Computed values

| crystal | symmetry | case | functional | net spin moment [Bohr magnetons per atom] |
|---|---|---|---|---|
| Co₃Ru₂Cu₂ | No. 12 | - | DFT-PBEsol | 0.55 |
| NaRuBiSbO₆ | No. 146 | -1.2% (0001) biaxial strain | DFT-PBEsol | 0.10 |